Within HSE06 hybrid DFT, a Si dangling-bond trap with three C back-bonds near the nitridated SiO₂/4H-SiC interface on the polar faces (0.7 Å into the 4H-SiC from interface 1, the Si face, (0001), of 4H-SiC against nitrided SiO2, total charge 0, reaction: Si-H + HF → Si-F + H2) (remark: one path at one site in one model; the products have a lower arrangement; not checked against measurements) is found to have an E_final − [E(isolated neutral passivated site) + E(HF, gas)] of -0.76 eV.